First-principles data

| Crystal | Case | Method | Remark | d_min(F–Dy), q = 0 [Å] | Magnitude of the F displacement from its lattice site for defect charge 0 [Å] |
|---|---|---|---|---|---|
| cubic Dy2O3 | F incorporated on the O sublattice | r2SCAN | this charge state isn't settled | 2.35 | 0.04 |